{"formula": "MoS₅SeW₂", "case": "2D slab", "xc": "r2SCAN meta-GGA", "remark": "doubtful", "EA [eV]": 4.2}
{"formula": "trigonal ordered W₀.₂₅Mo₀.₇₅N", "sg": "P3̄m1", "case": "Ti atom occupying a W lattice site (Ti_W), 1 in 4", "xc": "DFT (PBEsol)", "mean density of states in a window of roughly ±0.4 eV centred on E_F [states/eV per atom]": 0.398}
{"formula": "wurtzite GaN", "sg": "P63mc", "case": "(10-10) surface, 13.8 Å film", "xc": "DFT (PBEsol)", "surface energy γ [J m-2]": 1.8}
{"formula": "tetragonal As₂BaNi₂", "sg": "I4/mmm", "case": "(1 0 0) surface plane, 6.1 Å film", "xc": "DFT (PBEsol)", "mean density of states in a window of roughly ±0.2 eV centred on E_F [states/eV per atom]": 0.698}
{"formula": "hexagonal B₈Sc₃Y", "sg": "P6/mmm", "case": "S atom occupying a B lattice site (S_B) (site 1 of 2), 1 in 16", "xc": "DFT (PBEsol)", "mean density of states in a window of roughly ±0.4 eV centred on E_F [states/eV per atom]": 0.275}
{"formula": "monoclinic In₂MgN₄Sn", "sg": "Pm", "xc": "DFT (PBEsol)", "mean atomic volume [Å³/atom]": 15}
{"formula": "Pd", "sg": "Fm-3m", "case": "(111) surface, 13.4 Å film", "xc": "LDA (VWN)", "mean density of states in a window of roughly ±0.2 eV centred on E_F [states/eV per atom]": 2.185}
{"formula": "4H-Ge", "sg": "P63/mmc", "case": "Sb substituting for Ge (site 1 of 2), 1 in 32", "xc": "DFT (PBEsol)", "remark": "doubtful", "ΔE_sub [eV]": 0.6}